Computed values

Si40O40N18C10H14 model of amorphous SiOCN with 11 at.% hydrogen, reaction Si-N + HBr → Si-Br + H-N of one molecule with one Si-N bond, for a representative 1.74 Å Si–N bond, attacked Si coordinated by 3 O and 1 N, leaving N by 1 H and 2 Si at 107° and 139° to the bond
functional: rev-vdW-DF2 on r2SCAN+rVV10 geometries
remark: barely checked against measurements; the glass is a bond-switching model; probably about 0.2 eV too low, to judge by coupled cluster on molecules; the attacked bond doesn't fully break
transition-state energy relative to the gas-phase molecule and pristine glass: 1.77 eV
energy barrier relative to the most stable pre-reaction complex at the bond: 2.21 eV

OH-covered SiO2 (0001) surface (α-quartz model) with 9.7 silanediol-type hydroxyls per nm², counted as OH, etch step (*O)2SiF(OH) + HF(g) + HF(g) → (*O)SiF2(OH) + *OH + HF(g) (HF breaking the Si-O back bond, with a second HF as the proton's relay), 1.44 nm² slab cell
functional: rev-vdW-DF2//r2SCAN+rVV10
remark: r2SCAN+rVV10 missed its lab check on barriers; a higher saddle may lie on the way; the saddle may be that of another motion
transition state energy with respect to the separated reactants: 0.63 eV

amorphous SiOC (9 at.% C, no H, modeled as Si42C10O64), reaction Si-C + CH3OH → Si-OCH3 + H-C of one molecule with one Si-C bond, one representative site: d(Si–C) = 1.93 Å, attacked Si neighbors 2 O + 2 C, leaving C neighbors 4 Si, ∠Si–C–Si = 109°, 113°, 117° from this bond
functional: r2SCAN on r2SCAN+rVV10 geometries
remark: barely checked against measurements; the glass is a bond-switching model; probably about 0.2 eV too low, to judge by coupled cluster on molecules
transition-state energy relative to the gas-phase molecule and pristine glass: 3.60 eV